| crystal | system | method | result |
|---|---|---|---|
| gaseous NiCpH⁺ | doublet, rearranged, cation of: (cyclopentadienyl)hydridonickel | ωB97X-D3(BJ) | minimum interatomic separation between Ni and C 2.110 Å; minimum interatomic separation between Ni and H 2.718 Å |
| gaseous Ni(EtCp)(OH)⁻ | doublet, anion of: (ethylcyclopentadienyl)(hydroxo)nickel | ωB97X-D3(BJ) | minimum center–ligand bond length r(Ni–C) 2.063 Å; maximum Ni–C distance (central atom to ligand) 2.721 Å; distance between the nickel and oxygen atoms 1.849 Å; EtCp-Ni-O angle 158 degrees |